PBEsol ΔSCF on r2SCAN+rVV10 geometries run on Ir(111) with one fcc-bound O atom per four top-layer Ir atoms (2×2 periodicity), surface Ir atom (bonded to 9 Ir, and to O of the adsorbate; 1.2 Å below the adsorbate-free surface's top heavy atom) beside adsorbed atomic O, at a coverage of 0.98/nm² finished: Ir 4f7/2 core-level binding energy relative to EF (calibrated against one experimental peak) = 60.49 eV, XPS chemical shift of Ir 4f7/2 from the substrate component = -0.31 eV
HSE06 on r2SCAN geometries run on amorphous In-Ga mixed oxide with a molar In-to-Ga ratio of 1:1, Ga atom (bonded to 4 O; 2.74 Å from the defect) at an O vacancy holding two H (charge +2; as one H on metal and a hydroxyl; the missing O was bonded to 1 In and 2 Ga; nearest metals Ga at 1.6 Å, In at 2.1 Å, Ga at 2.7 Å, Ga at 3.0 Å and In at 3.2 Å) (remark: such values missed their lab check; a learned potential made the glass) finished: NQCC C_Q for Ga-71 = -25.9 MHz
HSE06 + transition-state theory with r2SCAN prefactors run on O vacancy that has trapped two H in amorphous In–Ga oxide of composition In:Ga = 3:1, site-averaged (remark: a learned potential made the glass; not checked against measurements; in r2SCAN it would probably ionise first at some sites) finished: order of magnitude (log10) of the per-second rate of the lowest-barrier H hop among the metals at 100 °C, charge state 0 = 2.9, order of magnitude (log10) of the per-second rate of the lowest-barrier H hop among the metals at 250 °C, charge state 0 = 5.8, order of magnitude (log10) of the per-second rate of the lowest-barrier H hop among the metals at 400 °C, charge state 0 = 7.5
r2SCAN with spin–orbit coupling + Boltzmann transport with a constant mean free path run on Mo3NiB3 (Cmcm, orthorhombic), crystal structure from r²SCAN, cell edges a, b, c in order of increasing length (remark: the same calculation in r2SCAN missed its lab check) finished: 1/(e·abs(mean RH)) at 295 K = 2.81 ×10²² cm⁻³, Hall mobility at 295 K normalized to a 1 nm mean free path = 1.50 cm²/(V s)
r2SCAN with semicore states run on a-InGaZnO (In:Ga:Zn = 1:2:1), O atom (bonded to 3 In and 1 Ga at 1.92 to 2.28 Å), pristine structure from quench run 1 (remark: such values missed their lab check; a learned potential made the glass) finished: oxygen-17 quadrupolar coupling C_Q = -2.64 MHz
DFT-PBEsol run on fluorinated monoclinic HfO2(-111), with 18.3 F per nm², band of the Hf-F stretch of F bonded to two Hf (mixed with the antisymmetric Hf-F stretch of F bonded to three Hf; skeletal bend at Hf bonded to five F and three O; 6 modes per cell), cell area 1.3 nm² (remark: such values missed their lab check in r2SCAN+rVV10; less sure, as it couples to atoms that were held) finished: intensity-weighted band center in the harmonic approximation = 536 cm^-1
r2SCAN on HSE06 geometries run on 4H-SiC, F-on-C substitution, 4H polytype, charge 0, spin 1/2, on the quasi-cubic site of C, about Cs symmetry, nucleus: F with 1 Si at 1.65 Å, part of the defect, 2.27 Å from the atom with the most spin finished: Voronoi atomic spin population ρ = 0.018 electrons
DFT-r2SCAN run on a-InGaZnO (In:Ga:Zn = 3:1:1), O atom (bonded to 1 In, 1 Ga and 1 Zn; 2.83 Å from the defect) at interstitial H (charge -1; as a hydroxyl; nearest metals Zn at 2.3 Å, Zn at 2.4 Å, Ga at 2.5 Å, Ga at 2.6 Å and In at 2.6 Å) (remark: not checked against measurements; a learned potential made the glass; it may ionize in a larger cell; metals trap two of the electrons, and in HSE06 such forms are almost never as stable as charge +1; without the cell's charged background, about 0.2 eV higher per unit of positive charge; with the core hole its sign may differ) finished: initial-state O 1s core-level binding energy shift relative to the O average in the defect-free film = -0.24 eV, O 1s BE shift (initial state only, same atom, defective minus pristine) = -0.02 eV
rev-vdW-DF2 run on reaction NO* → N* + O* on Mo/Si-terminated tetragonal MoSi2(110) (remark: this method missed its lab check) finished: reaction barrier measured from the adsorbed reactant = 0.02 eV
HSE06 ΔSCF on r2SCAN geometries run on diamond cubic Si (Fd-3m), Ga on Si's site next to Ge on Si's site, charge -1, atom: Si with 3 Si at 2.34 to 2.35 Å and 1 Ga at 2.38 Å, 2.4 Å from the defect (remark: such values missed their lab check; one k-point can split like atoms by about 0.3 eV; the frozen core may make Si's shifts 10 to 20% too large) finished: binding-energy shift of the Si 2p photoemission peak from its position in the defect-free material = -0.74 eV
scalar-relativistic Hartree-Fock run on single gas-phase pair of neutral Fe and Bi atoms, lowest-energy state found, zero impact parameter, as a function of c.m. collision energy (remark: not checked against measurements) finished: minimum internuclear distance at a collision energy of 1000 eV = 0.666 Å, minimum internuclear distance at a collision energy of 3000 eV = 0.4849 Å
ωB97M-V//ωB97X-D3(BJ) run on gaseous CF3CFCF2OCFCF2 (remark: not checked against measurements) finished: adiabatic electron affinity (AEA) for forming the rearranged anion = 3.65 eV
DFT-HSE06 run on β-Si3N4 (P63/m, hexagonal), Cr_i migration, path: the lowest for long-range travel along one line, charge +2 (remark: the supercell may bias an open shell's anisotropy; not checked against measurements) finished: ΔP_min, lowest principal value of the transition-state elastic dipole tensor less the orientational average of the ground-state one (P > 0 for expansion) = -1.6 eV, second-largest eigenvalue of the migration dipole tensor P_sad − ⟨Pgs⟩, ground state averaged over its orientations, positive sign for dilation = -0.9 eV, ΔP_max, largest principal elastic dipole of the transition state after subtracting the orientation-averaged ground-state dipole (positive for dilatation of the crystal) = 4.7 eV
RPBE run on theta-CuAl2, Au-on-Cu substitution (remark: not checked against measurements) finished: trace of the relaxation volume tensor = 9.0 Å³, rate of change of formation energy with (001) in-plane biaxial tensile strain = -50 meV/%, strain coefficient of the formation energy for uniaxial stress along [100], tension positive = -16 meV/%
transition-state theory on HSE06-D3(BJ)//r2SCAN+rVV10 run on wurtzite-type CoO(0001) surface with a bridging OH coverage of 5.7 nm⁻² (model of the native oxide of Co), reaction O-H* + Hf(NMe2)4 → O-Hf(NMe2)3* + HNMe2 (Hf(NMe2)4 = tetrakis(dimethylamido)hafnium) at a full inhibitor layer of aniline (bound by aniline + OH* → C6H6N* + H2O; 3.6 per nm²), less one molecule per cell,, 1.40 nm² surface unit cell, gas-phase pressure of 10 Pa (remark: not checked against measurements; the reference layer relaxed to a lower form; with estimated vibrations) finished: decadic logarithm of the rate coefficient in s⁻¹ for reaction out of the adsorbed state at 250 °C = -2.1
r2SCAN+rVV10 run on hydroxylated monoclinic ZrO2(-111), with 4.5 bridging OH per nm², Si atom (in C3H9Si; bonded to 3 C, and to O of the surface) of reacted SiMe3Cl (split into C3H9Si (on O) and Cl (on Zr)), coverage 0.75 per nm² (remark: other products may be lower) finished: distance from Si to its nearest bonded C neighbour = 1.86 Å, largest bond length d(Si–C) = 1.87 Å, length of the Si-O bond to the substrate = 1.70 Å, vertical offset Δz from the highest non-H atom of the pre-adsorption surface = 1.8 Å
rev-vdW-DF2 run on CpH adsorbed on Si-terminated NiSi2(111) (remark: this method missed its lab check on binding energies) finished: ΔG_ads (harmonic approximation, 200 °C, 10 Pa) = -0.04 eV, ΔG_ads (harmonic approximation, 300 °C, 10 Pa) = 0.24 eV, ΔG_ads (harmonic approximation, 400 °C, 10 Pa) = 0.52 eV
r2SCAN+rVV10 run on layered hexagonal ZnO doped with 41.7 cat% Be, held flat, zero stress, one Zn28Be20O48 special quasirandom structure (SQS) finished: ECN of Zn = 3.7, mean bond distance of Zn to its bonded neighbours = 1.945 Å, ECN of Be = 3.1, mean bond distance of Be to its bonded neighbours = 1.618 Å, ECN of O = 2.6, mean bond distance of O to its bonded neighbours = 1.719 Å
DFT-r2SCAN run on amorphous In-Ga-Zn oxide (In:Ga:Zn = 4:2:3), defect-free (remark: such values missed their lab check, which had only other elements; a learned potential made the glass) finished: mean absolute ¹¹⁵In quadrupolar coupling constant C_Q averaged over 6 quenched samples = 198 MHz, mean absolute ¹¹⁵In quadrupolar coupling constant C_Q (minimum of 6 quenched samples) = 182 MHz, maximum over 6 quenched structures of the average absolute quadrupolar coupling C_Q for ¹¹⁵In = 209 MHz, scatter (1σ) of the mean size of the quadrupole coupling C_Q of ¹¹⁵In (over 6 quenched samples) = 9 MHz
HSE06 ΔSCF run on Si3N4/Si(001), Si atom (bonded to 1 H at 1.49 Å and 3 Si at 2.32 to 2.33 Å; bonded to the added H; 5.4 Å into the Si from the interface) at a Si vacancy with added 2 H (charge +1; spin moment 1 μB; 3.8 Å into the Si from the interface) in a stack (remark: atoms' shifts narrowly missed their lab check; one small model of the interface; the mean of any spin-split line; the frozen core made Si's shifts 12% too large in test molecules) finished: Si 2p CLS vs. the same atom with the defect absent = 0.09 eV
rev-vdW-DF2 run on dissociation of adsorbed CHOH into adsorbed COH and H on Mo(111) finished: C-H bond length in the transition state (breaking bond) = 1.39 Å, ν‡ (magnitude of the imaginary frequency, fixed slab) = 658 cm^-1, net Bader charge of the adsorbate at the transition state = -1.08 e, ΔE_ZPE‡ for the forward reaction = -0.15 eV
scalar-relativistic r2SCAN run on an isolated pair of neutral Si and I atoms, lowest electronic state found, classical scattering by the repulsive part of the potential, by centre-of-mass energy (remark: not checked against measurements) finished: diffusion cross-section Q⁽¹⁾ at E = 100 eV = 4.38 Å², diffusion cross-section Q⁽¹⁾ at E = 300 eV = 2.52 Å², diffusion cross-section Q⁽¹⁾ at E = 1000 eV = 1.28 Å², diffusion cross-section Q⁽¹⁾ at E = 3000 eV = 0.603 Å²
r2SCAN+rVV10 run on NH3 adsorbed on fluorinated rutile SnO2(110), with 4.7 terminal F and 4.7 bridging F per nm², coverage 0.78 per nm², intact finished: adsorbate net charge from Bader analysis = 0.23 e, vacuum energy level shift on adsorption = -0.87 eV
DD-r2SCAN run on HfZrO4 (Pc, monoclinic), pair made of H at an interstitial site and an Al-on-Hf substitution, ordered alloy, lowest-energy configuration for each charge state (remark: not checked against measurements) finished: lowest principal value of the defect elastic dipole, q = -2, Fermi energy at the valence-band maximum (expansion positive) = -3.6 eV, middle of the three eigenvalues of the elastic dipole P, charge state q = -2, Fermi level pinned at the VBM, P > 0 for expansion = -1.3 eV, highest elastic dipole principal value for the defect with charge -2, Fermi level at the top of the valence band (expansion positive) = 11.0 eV